First-principles data

α-cadmium diphosphide, Ti-for-Cd substitution (Ti_Cd), 1/8 substitution by PBEsol => substitution energy 0.4 eV
BaAuZnIn (R3m, No. 160), Hg-for-In substitution (Hg_In), 1/8 substitution by HSE06 => substitution energy 0.0 eV
skippenite (Bi2Se2Te) (R-3m), Si substituting for Te, 1 in 7 by r2SCAN+D3(BJ)+SOC (remark: doubtful: it includes the strain energy of another functional's geometry) => substitution energy 3.0 eV
CaLa₂Si₂ (P4/mbm, No. 127), Ge-for-Si substitution (Ge_Si), 1/12 substitution by PBEsol => substitution energy -0.3 eV
Cd2Zn3Se5 (I-4m2), Ga substituting for Zn (site 1 of 2), 1 in 9 by r2SCAN+SOC (remark: doubtful: it includes the strain energy of another functional's geometry) => substitution energy 1.5 eV
Cr₃Au₅ (Cmmm, No. 65), Mo-for-Cr substitution (Mo_Cr) (next to 8 Au and 4 Cr), 1/12 substitution by PBEsol (remark: not the ground state; doubtful) => substitution energy -0.2 eV
La6Rh2CoPt (R3), Ag substituting for Rh (next to 1 Co and 6 La), 1 in 8 by r2SCAN => substitution energy 1.6 eV
1T-TiTe2 (P-3m1), Sc substituting for Ti, 1 in 9 by r2SCAN+D3(BJ) => substitution energy -1.0 eV
NaPd₃Ge₂ (Imma, No. 74), Ag-for-Pd substitution (Ag_Pd) (site 2 of 2), 1/18 substitution by r2SCAN => substitution energy 1.1 eV
hexagonal delafossite YCuO₂, Ce-for-Y substitution (Ce_Y), 1/8 substitution by HSE06 (remark: doubtful: it includes the strain energy of another functional's geometry) => substitution energy -0.2 eV
Ag2CdSnS4 (I-42m), P substituting for S, 1 in 16 by PBEsol+D3 (remark: doubtful: it includes the strain energy of another functional's geometry) => substitution energy 1.5 eV
ZrTi₅C₆ (P4/mmm, No. 123), B-for-C substitution (B_C) (site 3 of 4), 1/24 substitution by HSE06 => substitution energy 1.7 eV